DFT results

1. wurtzite cadmium monoxide: r²SCAN electron band mass 0.08 m_0 [experiment: CdO (Fm-3m): electron mass = 0.3 m_e]
2. Rb₃CdZn₂F₉ (P3̄m1, trigonal): r²SCAN F 2p PDOS per atom integrated over occupied states 5.8, occupied F 2p band center relative to the valence band maximum -2.33 eV
3. Pb6LaO7Cl (C2/m): r²SCAN + SOC VB spin splitting 0.00 meV, coefficient α of the SOC-induced valence-band spin splitting 0.00 eV Å, CB spin splitting 0.00 meV, spin-splitting parameter α of the conduction band 0.00 eV Å
4. Ag₂In₂Ga (C2/m, monoclinic): r²SCAN V/N 21.3 Å3/atom
5. IrPdSn₂ (Pmc2₁, orthorhombic), Sn-119 Mossbauer data: r²SCAN ⟨δ⟩ relative to CaSnO₃ or SnO₂ 1.73 mm/s
6. sarcopside-type trinickel bis(orthophosphate) (P2₁/c, monoclinic): r²SCAN+U Js 0.17 T
7. CaUGe₂O₇ (C2, monoclinic): r²SCAN+U m(U) 1.68 Bohr magnetons
8. NbPd₂ (Immm, orthorhombic): r²SCAN elastic stiffness constant C11 302 GPa, elastic stiffness constant C12 197 GPa, elastic stiffness constant C13 108 GPa, elastic stiffness constant C22 286 GPa, elastic stiffness constant C23 180 GPa, elastic stiffness constant C33 353 GPa
9. Hf₂Co₂In (Immm, orthorhombic): r²SCAN average Bader volume of Hf 15.1 Å^3, average Bader volume of Co 17.1 Å^3, average Bader volume of In 20.1 Å^3
10. C₆H₁₈B₁₀O₂ (P1̄, triclinic): r²SCAN+rVV10 electron effective mass me* at 15° to [110] 4.2 m_0, electron effective mass me* at 7° to [011̄] 7.6 m_0, electron effective mass me* at 16° to [11̄0] 9.2 m_0
11. RbBe₂VF₈ (R3̄, rhombohedral): r²SCAN+U Rb 4p PDOS per atom integrated over occupied states 6.0, occupied Rb 4p band center relative to the valence band maximum -8.47 eV, V 3d PDOS per atom integrated over occupied states 2.9, occupied V 3d band center relative to the valence band maximum -2.19 eV, F 2p PDOS per atom integrated over occupied states 5.6, occupied F 2p band center relative to the valence band maximum -4.35 eV
12. TbCuSi (P63/mmc): r²SCAN average Bader volume of Tb 16.9 Å^3, average Bader volume of Cu 16.7 Å^3, average Bader volume of Si 22.4 Å^3
13. Ti₁₂GaSn₃ (Pmmm, orthorhombic): r²SCAN electric field gradient Vzz at Ga -1.03 ×10²¹ V/m², Ga quadrupolar asymmetry parameter ηQ 0.31, magnitude of the Ga quadrupole coupling constant 4.26 MHz, highest zero-field quadrupole resonance frequency of the Ga nuclei 2.16 MHz
14. BiMgIO₆ (P312, trigonal): r²SCAN Bi 6s PDOS per atom integrated over occupied states 1.9, occupied Bi 6s band center relative to the valence band maximum -8.17 eV, Bi 6p PDOS per atom integrated over occupied states 1.2, occupied Bi 6p band center relative to the valence band maximum -4.44 eV, I 5p PDOS per atom integrated over occupied states 1.4, occupied I 5p band center relative to the valence band maximum -6.57 eV
15. Y₃Sb₂P (P3̄m1, trigonal): HSE06 calculated Eg^SOC 0.00 eV
16. Ca₆Sb₂ON (Fm3̄m, cubic): r²SCAN Sb 5s PDOS per atom integrated over occupied states 1.8, occupied Sb 5s band center relative to the Fermi level -10.50 eV, Sb 5p PDOS per atom integrated over occupied states 4.9, occupied Sb 5p band center relative to the Fermi level -3.65 eV, O 2p PDOS per atom integrated over occupied states 5.4, occupied O 2p band center relative to the Fermi level -5.87 eV
17. Tl4Sc3NpTe8 (R-3m): r²SCAN+rVV10 magnetic moment 0.00 μB per atom
18. Zn₄MnTe₅ (I4̄, tetragonal): r²SCAN + SOC anisotropy constant K 0.013 MJ/m³, anisotropy energy E_ani 0.024 meV per magnetic atom
19. Sc₇Rh₃ (P6₃mc, hexagonal): r²SCAN plasma frequency 1.13 eV, root-mean-square Fermi velocity 1.33 ×10⁵ m/s, resistivity–mean free path product (ρλ) 55.8 ×10⁻¹⁶ Ω m², ωp,min 1.06 eV, ωp,max 1.27 eV, product of bulk resistivity and mean free path (ρ0λ) along the optimal axis 44.0 ×10⁻¹⁶ Ω m²
20. NbMn₄Fe (F4̄3m, cubic): r²SCAN Im ε_inter at ħω = 0.5 eV 87, Im ε_inter at ħω = 0.75 eV 55, Im ε_inter at ħω = 1 eV 53, Im ε_inter at ħω = 1.25 eV 50, Im ε_inter at ħω = 1.5 eV 42, Im ε_inter at ħω = 2 eV 33
21. CaY2Si2 (P4/mbm): r²SCAN wavelength of the reflectance dip 490 nm, reflectance R(λ_dip) 42 %
22. Rb₂Pu₂TiSe₆ (C2/m, monoclinic): r²SCAN+rVV10 ΔHf -1.63 eV per atom
23. La2FeIn8 (P4/mmm): r²SCAN V/N 25.4 Å3/atom
24. Tl5CmS4 (C2/m): r²SCAN+rVV10 minimum Cm–S interatomic distance 2.80 Å, Tl–S nearest-neighbor distance 2.81 Å
25. NaCa2SbBr8 (P2/m): r²SCAN+rVV10 shifted to the HSE06 gap n(0) 2.01, high-frequency dielectric constant ε∞ 4.06, refractive index at 589 nm 2.12, birefringence Δn at long wavelengths 0.020, Δn at 589 nm 0.022, reciprocal dispersive power 12
26. Mg₅Ga₄Ge (P4/mmm, tetragonal): r²SCAN 450 nm reflectance 73 %, 550 nm reflectance 76 %, 633 nm reflectance 69 %, 650 nm reflectance 76 %
27. cubic potassium hexachlorotellurate(IV): r²SCAN+rVV10 K 3p PDOS per atom integrated over occupied states 6.0, occupied K 3p band center relative to the valence band maximum -12.73 eV, Te 5s PDOS per atom integrated over occupied states 2.0, occupied Te 5s band center relative to the valence band maximum -10.57 eV, Te 5p PDOS per atom integrated over occupied states 2.6, Cl 3p PDOS per atom integrated over occupied states 5.5
28. SrMg₆In₄ (P6̄m2, hexagonal): r²SCAN resistivity × MFP, worst axis 25.3 ×10⁻¹⁶ Ω m²
29. Tl₃VSe₄ (I4̄3m, cubic): r²SCAN+rVV10 occupied Se 4p band center relative to the valence band maximum -1.59 eV
30. shandite-type Ni₃Sn₂S₂: r²SCAN width of the hyperbolic frequency range 0.00 eV, mean interband ε″ (800–2500 nm) 30
31. LaY2Ru (Pnma): r²SCAN La 5d contribution to N(EF) in states per eV per La atom 0.87, La 4f contribution to N(EF) in states per eV per La atom 0.093, Y 4d contribution to N(EF) in states per eV per Y atom 0.92, Ru 4d contribution to N(EF) in states per eV per Ru atom 0.35
32. Li₆I₅Br (C2/m, monoclinic): r²SCAN+rVV10 V/N 25.5 Å3/atom